{"compound": "ordered Mg1.5Zn0.5SiO4", "space_group": "P-3m1", "method": "GGA-PBEsol", "mean electronic relative permittivity": 3.094, "long-wavelength refractive index (mean over directions)": 1.759, "birefringence (extraordinary less ordinary index)": -0.031}
{"compound": "CoPdNi (11-20) surface", "space_group": "P3m1", "system": "6.5 Å film", "method": "r²SCAN", "remark": "doubtful: it includes the strain energy of another functional's geometry", "surface energy [J/m²]": 1.85}
{"compound": "InGaS3", "space_group": "Cc", "system": "(010) surface, 6.7 Å film", "method": "rSCAN", "electron affinity [eV]": 4.74}
{"compound": "ordered Sn0.5Ge0.5S (010) surface", "space_group": "Cm", "system": "3.9 Å film", "method": "GGA-PBEsol", "electron affinity [eV]": 3.74}
{"compound": "rock-salt strontium monosulfide", "space_group": "Fm-3m", "system": "substitutional nitrogen impurity at the sulfur site, 1 in 27", "method": "MACE-MPA-0 (machine-learned potential)", "substitution energy [eV]": 3.76}
{"compound": "CuPt-ordered In0.5Ga0.5Sb", "space_group": "R3m", "method": "GGA-PBE", "lattice constant a [Å]": 4.546, "lattice constant c [Å]": 22.31, "density [g/cm³]": 5.342, "mean distance to the nearest neighbour [Å]": 2.740, "shortest distance between two atoms [Å]": 2.691}
{"compound": "Pd3Zn (0001) surface", "space_group": "P6_3/mmc", "system": "9.0 Å film", "method": "GGA-PBE", "work function [eV]": 4.86}
{"compound": "PtPdSi (100) surface", "space_group": "C2/m", "system": "6.5 Å film", "method": "SevenNet-l3i5 (machine-learned potential)", "remark": "doubtful", "surface energy [J/m²]": 1.14}
{"compound": "VMnP", "space_group": "P4/nmm", "system": "(100) surface, 8.7 Å film", "method": "GGA-PBE", "remark": "doubtful", "mean distance to the nearest neighbour [Å]": 2.342, "distance between the film's outermost nuclei [Å]": 7.381, "shortest distance between two atoms [Å]": 2.285}
{"compound": "PtGa (001) surface", "space_group": "P2_13", "system": "7.5 Å film", "method": "GGA-PBE", "surface energy [J/m²]": 0.96}
{"compound": "PbSbS2Br", "space_group": "C2/m", "method": "r²SCAN", "calculated smallest direct gap [eV]": 1.602}
{"compound": "YAlN2 (11-20) surface", "space_group": "P3m1", "system": "8.6 Å film", "method": "PBE0@PBE", "calculated band gap [eV]": 3.54}
{"compound": "Al5PAs4", "space_group": "Cm", "system": "neutral As vacancy (site 1 of 4), 30-atom cell", "method": "GGA-PBE", "mean outward shift of the defect site's first shell of neighbours [Å]": -0.274, "largest shift of a host atom [Å]": 0.367}
{"compound": "tetragonal gamma-lithium aluminium oxide", "system": "neutral interstitial aluminum, 32-atom cell", "method": "GGA-PBE", "net spin moment of the cell [μB]": 1, "largest spin moment on one atom [μB]": 0.218}
{"compound": "ordered CdS0.5Se0.5 (100) surface", "space_group": "P4/nmm", "system": "8.0 Å film", "method": "DFT-LDA", "electron affinity [eV]": 4.94}
{"compound": "AgCuAl6", "space_group": "P4/mmm", "system": "substitutional iron impurity at the copper site, 1 in 4", "method": "DFT-LDA", "density of states within about 0.4 eV of the Fermi level [states/eV per atom]": 0.407}
{"compound": "niobium monoarsenide (110) surface", "space_group": "I4_1md", "system": "7.3 Å film", "method": "GGA-PBE", "work function [eV]": 4.01}
{"compound": "AuPdSn2", "space_group": "P-3m1", "method": "GGA-PBE", "density of states within about 0.2 eV of the Fermi level [states/eV per atom]": 0.376, "mean Fermi velocity [10⁵ m/s]": 9.016}
{"compound": "ordered Hf0.25Zr0.75Se2", "space_group": "P-3m1", "method": "PBE+D3(BJ)", "energy of formation [eV per atom]": -1.34}
{"compound": "ordered W0.5Mo0.5SSe", "space_group": "Pm", "system": "2D slab, 2 layers", "method": "HSE06@PBE", "ionization potential [eV]": 5.37}
{"compound": "niobium(IV) oxide", "space_group": "I4_1/a", "system": "neutral hydrogen at an interstitial site, 24-atom cell, O-rich", "method": "MACE-MPA-0 (machine-learned potential)", "defect formation energy [eV]": 0.64}
{"compound": "ZrTiN2", "space_group": "P4/mmm", "method": "GGA-PBEsol", "remark": "doubtful: it includes the strain energy of another functional's geometry", "energy of formation [eV per atom]": -2.10}
{"compound": "Hf3S5Te", "system": "2D slab", "method": "GGA-PBE", "remark": "doubtful", "electron affinity [eV]": 4.93}
{"compound": "trimagnesium diantimonide", "space_group": "P-3m1", "system": "neutral magnesium-site vacancy (6-fold site), 45-atom cell", "method": "GGA-PBEsol", "calculated gap between filled and empty levels [eV]": 0.000}
{"compound": "zinc silicon nitride (11-20) surface", "space_group": "P3m1", "system": "9.1 Å film", "method": "GGA-PBEsol", "ionization potential [eV]": 5.18}
{"compound": "ordered Ta0.5Nb0.5Tc", "system": "(110) surface slab, about 9 Å thick, with Ti for the outermost Ta", "method": "GGA-PBE", "mean distance to the nearest neighbour [Å]": 2.652, "height between the outermost atoms [Å]": 6.591, "distance from a replaced site to the nearest atom of the rest of the film [Å]": 2.682}
{"compound": "B2 AuMg", "space_group": "Pm-3m", "method": "GGA-PBEsol", "energy of formation [eV per atom]": -0.60}
{"compound": "ordered MgCd0.5Zn0.5SO", "space_group": "Pm", "system": "substitutional nitrogen impurity at the oxygen site (next to 2 Mg), 25% N", "method": "r²SCAN", "lattice constant a [Å]": 5.973, "lattice constant b [Å]": 3.738, "lattice constant c [Å]": 6.193, "mean distance from the doped site to its 2 nearest neighbours [Å]": 2.045, "change in volume per atom [%]": 1.218}
{"compound": "ordered ScTa0.5Nb0.5O4", "space_group": "Cm", "method": "r²SCAN", "remark": "doubtful", "hole mass (harmonic mean over directions) [m_e]": 2.274}
{"compound": "TaMoTe4", "space_group": "P-6m2", "system": "neutral Ta-on-Mo antisite, 24-atom cell", "method": "rev-vdW-DF2", "remark": "doubtful", "density of states within about 0.4 eV of the Fermi level [states/eV per atom]": 0.596}
{"compound": "tungsten monophosphide", "space_group": "P-6m2", "system": "substitutional oxygen impurity at the phosphorus site, 1 in 18", "method": "r²SCAN", "density of states within about 0.4 eV of the Fermi level [states/eV per atom]": 0.384}
{"compound": "InTaS2Se2 (001) surface", "space_group": "P2_1/c", "system": "12.7 Å film", "method": "GGA-PBEsol", "mean distance to the nearest neighbour [Å]": 2.474, "distance between the film's outermost nuclei [Å]": 12.47, "shortest distance between two atoms [Å]": 2.368}